First-principles data

Within DFT-r2SCAN, tetragonal intermetallic CaAuZn2Ga (No. 107) is found to have an elastic stiffness coefficient c33 of 106.9 GPa, an elastic stiffness coefficient c44 of 24.14 GPa, a Poisson's ratio from the Hill-averaged bulk and shear moduli of 0.375, a longitudinal acoustic velocity (polycrystalline average) of 3.640 km/s, a polycrystalline transverse sound velocity of 1.630 km/s and a θD^el of 203.7 K.
Within rVV10, tetragonal intermetallic AgSnBi (No. 107) is found to have an elastic stiffness coefficient c33 of 52.49 GPa, an elastic stiffness coefficient c44 of 2.24 GPa and a Poisson's ratio from the Hill-averaged bulk and shear moduli of 0.451.
Within DFT-PBEsol, tetragonal intermetallic Ti4W5 (No. 139) is found to have an elastic stiffness coefficient c33 of 319.6 GPa, an elastic stiffness coefficient c44 of 52.28 GPa, a Poisson's ratio from the Hill-averaged bulk and shear moduli of 0.365, a longitudinal acoustic velocity (polycrystalline average) of 4.711 km/s, a polycrystalline transverse sound velocity of 2.174 km/s and a θD^el of 290.6 K.
Within DFT-PBEsol, hexagonal lanthanum zinc silicide La3Zn4Si2 (No. 189) (lattice parameters set to Sc3Zn4Si2 values) is found to have an elastic stiffness coefficient c33 of 294.2 GPa, an elastic stiffness coefficient c44 of 116.9 GPa, a Poisson's ratio from the Hill-averaged bulk and shear moduli of 0.353, a longitudinal acoustic velocity (polycrystalline average) of 5.534 km/s, a polycrystalline transverse sound velocity of 2.636 km/s and a θD^el of 350.0 K.
rhombohedral MgZn3S2Se2 (No. 160) was studied in DFT-PBEsol, where its elastic stiffness coefficient c33 equals 116.8 GPa, its elastic stiffness coefficient c44 equals 20.50 GPa, its Poisson's ratio from the Hill-averaged bulk and shear moduli equals 0.328, its longitudinal acoustic velocity (polycrystalline average) equals 4.852 km/s, its polycrystalline transverse sound velocity equals 2.453 km/s and its θD^el equals 293.8 K.
Within r²SCAN+D3(BJ), TaPtSSe3 (P3m1) is found to have an elastic stiffness coefficient c33 of 34.95 GPa, an elastic stiffness coefficient c44 of 12.84 GPa and a Poisson's ratio from the Hill-averaged bulk and shear moduli of 0.255.
Within DFT-HSE06, tetragonal ruthenium cobalt silicide Ru6CoSi7 (No. 123) is found to have an elastic stiffness coefficient c33 of 564.1 GPa, an elastic stiffness coefficient c44 of 49.82 GPa, a Poisson's ratio from the Hill-averaged bulk and shear moduli of 0.353, a longitudinal acoustic velocity (polycrystalline average) of 6.916 km/s, a polycrystalline transverse sound velocity of 3.297 km/s and a θD^el of 483.0 K.
Within DFT-PBEsol, Ni2Te (P63/mmc) is found to have an elastic stiffness coefficient c33 of 164.0 GPa, an elastic stiffness coefficient c44 of 54.53 GPa, a Poisson's ratio from the Hill-averaged bulk and shear moduli of 0.409, a longitudinal acoustic velocity (polycrystalline average) of 4.342 km/s, a polycrystalline transverse sound velocity of 1.703 km/s and a θD^el of 232.5 K.
Within DFT-HSE06, hexagonal intermetallic CaAl2Bi2 (No. 194) is found to have an elastic stiffness coefficient c33 of 72.12 GPa, an elastic stiffness coefficient c44 of 25.48 GPa, a Poisson's ratio from the Hill-averaged bulk and shear moduli of 0.242, a longitudinal acoustic velocity (polycrystalline average) of 3.736 km/s, a polycrystalline transverse sound velocity of 2.179 km/s and a θD^el of 230.6 K.
trigonal niobium molybdenum nitride Nb3MoN2 (No. 156) was studied in DFT-PBEsol, where its elastic stiffness coefficient c33 equals 430.8 GPa, its elastic stiffness coefficient c44 equals 105.4 GPa, its Poisson's ratio from the Hill-averaged bulk and shear moduli equals 0.298, its longitudinal acoustic velocity (polycrystalline average) equals 7.013 km/s, its polycrystalline transverse sound velocity equals 3.761 km/s and its θD^el equals 530.4 K.
Within DFT-r2SCAN, trigonal Hf3C2N (No. 164) is found to have an elastic stiffness coefficient c33 of 514.1 GPa, an elastic stiffness coefficient c44 of 202.4 GPa, a Poisson's ratio from the Hill-averaged bulk and shear moduli of 0.187, a longitudinal acoustic velocity (polycrystalline average) of 6.358 km/s, a polycrystalline transverse sound velocity of 3.943 km/s and a θD^el of 561.9 K.
tetragonal tungsten(IV) fluoride (No. 139) was studied in DFT (LDA), where its elastic stiffness coefficient c33 equals 80.84 GPa, its elastic stiffness coefficient c44 equals 23.74 GPa and its Poisson's ratio from the Hill-averaged bulk and shear moduli equals 0.260.
Within DFT-PBEsol, CsNa2PO4 (I-42m) (on the lattice of CsNa2VO4) is found to have an elastic stiffness coefficient c33 of 50.66 GPa, an elastic stiffness coefficient c44 of 17.47 GPa, a Poisson's ratio from the Hill-averaged bulk and shear moduli of 0.265, a longitudinal acoustic velocity (polycrystalline average) of 4.196 km/s, a polycrystalline transverse sound velocity of 2.372 km/s and a θD^el of 308.1 K.
Ta2In3 (P4/m) was studied in DFT-r2SCAN, where its elastic stiffness coefficient c33 equals 173.2 GPa, its elastic stiffness coefficient c44 equals 61.54 GPa, its Poisson's ratio from the Hill-averaged bulk and shear moduli equals 0.333, its longitudinal acoustic velocity (polycrystalline average) equals 3.999 km/s, its polycrystalline transverse sound velocity equals 2.002 km/s and its θD^el equals 246.7 K.
tetragonal cesium lithium bromide CsLi2Br3 (No. 115) was studied in AM05, where its elastic stiffness coefficient c33 equals 21.46 GPa, its elastic stiffness coefficient c44 equals 9.23 GPa, its Poisson's ratio from the Hill-averaged bulk and shear moduli equals 0.296, its longitudinal acoustic velocity (polycrystalline average) equals 2.739 km/s, its polycrystalline transverse sound velocity equals 1.474 km/s and its θD^el equals 156.1 K.
YPdAl5 (P4/mmm) was studied in DFT-PBEsol, where its elastic stiffness coefficient c33 equals 195.8 GPa, its elastic stiffness coefficient c44 equals 59.07 GPa, its Poisson's ratio from the Hill-averaged bulk and shear moduli equals 0.227, its longitudinal acoustic velocity (polycrystalline average) equals 6.446 km/s, its polycrystalline transverse sound velocity equals 3.829 km/s and its θD^el equals 481.9 K.
rhombohedral intermetallic Ta2W3Ti2 (No. 166) (lattice parameters set to Ta2W3Mo2 values) was studied in DFT-PBEsol, where its elastic stiffness coefficient c33 equals 315.0 GPa, its elastic stiffness coefficient c44 equals 65.83 GPa, its Poisson's ratio from the Hill-averaged bulk and shear moduli equals 0.362, its longitudinal acoustic velocity (polycrystalline average) equals 4.623 km/s, its polycrystalline transverse sound velocity equals 2.152 km/s and its θD^el equals 286.1 K.
Within rVV10, trigonal W3TaS6Se2 (No. 156) is found to have an elastic stiffness coefficient c33 of 58.90 GPa, an elastic stiffness coefficient c44 of 11.88 GPa and a Poisson's ratio from the Hill-averaged bulk and shear moduli of 0.254.
hexagonal intermetallic Nb4Ga3 (No. 191) was studied in DFT-PBEsol, where its elastic stiffness coefficient c33 equals 345.6 GPa, its elastic stiffness coefficient c44 equals 83.88 GPa, its Poisson's ratio from the Hill-averaged bulk and shear moduli equals 0.304, its longitudinal acoustic velocity (polycrystalline average) equals 5.712 km/s, its polycrystalline transverse sound velocity equals 3.030 km/s and its θD^el equals 399.5 K.
hexagonal intermetallic Mg7Tl (No. 187) was studied in DFT-PBEsol, where its elastic stiffness coefficient c33 equals 58.56 GPa, its elastic stiffness coefficient c44 equals 17.95 GPa, its Poisson's ratio from the Hill-averaged bulk and shear moduli equals 0.312, its longitudinal acoustic velocity (polycrystalline average) equals 4.183 km/s, its polycrystalline transverse sound velocity equals 2.186 km/s and its θD^el equals 257.6 K.
rhombohedral sodium palladium iodide Na2PdI6 (No. 148) was studied in rev-vdW-DF2, where its elastic stiffness coefficient c33 equals 19.89 GPa, its elastic stiffness coefficient c44 equals 8.65 GPa, its Poisson's ratio from the Hill-averaged bulk and shear moduli equals 0.302 and its orientationally averaged effective hole mass (harmonic average) equals 0.523 mₑ.
Within DFT-r2SCAN, hexagonal tungsten gallium carbide W2GaC (No. 194) is found to have an elastic stiffness coefficient c33 of 335.1 GPa, an elastic stiffness coefficient c44 of 146.3 GPa, a Poisson's ratio from the Hill-averaged bulk and shear moduli of 0.306, a longitudinal acoustic velocity (polycrystalline average) of 5.022 km/s, a polycrystalline transverse sound velocity of 2.652 km/s and a θD^el of 373.2 K.
trigonal sodium titanium nitride Na2TiN2 (No. 164) was studied in DFT-r2SCAN, where its elastic stiffness coefficient c33 equals 37.18 GPa, its elastic stiffness coefficient c44 equals 1.29 GPa and its Poisson's ratio from the Hill-averaged bulk and shear moduli equals 0.302.
K5AuO2Se (P4/mmm) was studied in DFT-r2SCAN, where its elastic stiffness coefficient c33 equals 72.32 GPa, its elastic stiffness coefficient c44 equals 8.19 GPa, its Poisson's ratio from the Hill-averaged bulk and shear moduli equals 0.297, its longitudinal acoustic velocity (polycrystalline average) equals 3.675 km/s, its polycrystalline transverse sound velocity equals 1.975 km/s and its θD^el equals 215.5 K.
tetragonal intermetallic TiTa2Al2 (No. 127) was studied in DFT-r2SCAN, where its elastic stiffness coefficient c33 equals 235.3 GPa, its elastic stiffness coefficient c44 equals 147.6 GPa, its Poisson's ratio from the Hill-averaged bulk and shear moduli equals 0.227, its longitudinal acoustic velocity (polycrystalline average) equals 5.790 km/s, its polycrystalline transverse sound velocity equals 3.440 km/s and its θD^el equals 443.2 K.
tetragonal magnesium titanium nitride MgTiN2 (No. 122) was studied in DFT-PBEsol, where its elastic stiffness coefficient c33 equals 183.5 GPa, its elastic stiffness coefficient c44 equals 86.55 GPa, its Poisson's ratio from the Hill-averaged bulk and shear moduli equals 0.323, its longitudinal acoustic velocity (polycrystalline average) equals 8.198 km/s, its polycrystalline transverse sound velocity equals 4.195 km/s and its θD^el equals 604.5 K.
MgCd2F6 (P-31m) was studied in DFT-PBEsol, where its elastic stiffness coefficient c33 equals 87.04 GPa, its elastic stiffness coefficient c44 equals 42.96 GPa, its Poisson's ratio from the Hill-averaged bulk and shear moduli equals 0.341, its longitudinal acoustic velocity (polycrystalline average) equals 4.999 km/s, its polycrystalline transverse sound velocity equals 2.457 km/s and its θD^el equals 348.1 K.
trigonal lead niobium hafnium oxide Pb3Nb2HfO9 (No. 164) was studied in DFT-PBEsol, where its elastic stiffness coefficient c33 equals 210.5 GPa, its elastic stiffness coefficient c44 equals 89.76 GPa, its Poisson's ratio from the Hill-averaged bulk and shear moduli equals 0.378, its longitudinal acoustic velocity (polycrystalline average) equals 5.196 km/s, its polycrystalline transverse sound velocity equals 2.300 km/s and its θD^el equals 325.0 K.
Within DFT-PBEsol, Sr4SbAsBr2 (I-4m2) is found to have an elastic stiffness coefficient c33 of 39.64 GPa, an elastic stiffness coefficient c44 of 13.30 GPa, a Poisson's ratio from the Hill-averaged bulk and shear moduli of 0.239, a longitudinal acoustic velocity (polycrystalline average) of 3.498 km/s, a polycrystalline transverse sound velocity of 2.049 km/s and a θD^el of 210.2 K.
Within DFT-PBEsol, tetragonal intermetallic Nb2MoRu (No. 123) is found to have an elastic stiffness coefficient c33 of 433.5 GPa, an elastic stiffness coefficient c44 of 81.30 GPa, a Poisson's ratio from the Hill-averaged bulk and shear moduli of 0.323, a longitudinal acoustic velocity (polycrystalline average) of 6.141 km/s, a polycrystalline transverse sound velocity of 3.139 km/s and a θD^el of 416.5 K.
Within DFT-PBEsol, tetragonal Cs4KCuO2Se (No. 123) is found to have an elastic stiffness coefficient c33 of 51.16 GPa, an elastic stiffness coefficient c44 of 4.86 GPa, a Poisson's ratio from the Hill-averaged bulk and shear moduli of 0.338, a longitudinal acoustic velocity (polycrystalline average) of 2.832 km/s, a polycrystalline transverse sound velocity of 1.402 km/s and a θD^el of 145.4 K.
Within DFT-PBEsol, μ-phase Ta7Ni6 is found to have an elastic stiffness coefficient c33 of 410.3 GPa, an elastic stiffness coefficient c44 of 85.20 GPa, a Poisson's ratio from the Hill-averaged bulk and shear moduli of 0.303, a longitudinal acoustic velocity (polycrystalline average) of 5.063 km/s, a polycrystalline transverse sound velocity of 2.693 km/s and a θD^el of 371.2 K.